Computed values

formula; system; functional; remark; defect-induced Al 2p BE shift in the initial-state approximation (one atom, 1.7 Å from the defect center) [eV]; defect-induced Hf 4f BE shift in the initial-state approximation (one atom, 1.8 Å from the defect center) [eV]; defect-induced Hf 4f BE shift in the initial-state approximation (one atom, 2.3 Å from the defect center) [eV]; defect-induced O 1s BE shift in the initial-state approximation (one atom, 2.4 Å from the defect center) [eV]; defect-induced initial-state O 1s binding-energy shift for one atom 2.5 Å from the defect center (lower-valued of 2 site types at that distance) [eV]; defect-induced O 1s core-level binding energy shift (initial-state approximation, single atom at 2.5 Å from the defect centre, higher-valued of 2 groups there) [eV]
amorphous HfO2 on amorphous Al2O3; "O vacancy (charge -2; 0.5 Å into the amorphous HfO2 from the interface; nearest its centre are Al at 1.7 Å, Hf at 1.8 Å and Hf at 2.3 Å) in a stack"; PBEsol on HSE06 geometries; "atoms' shifts narrowly missed their lab check; one small model of the interface; includes a wider rearrangement of the stack"; -0.44; -0.76; -0.49; -0.07; -0.43; 0.07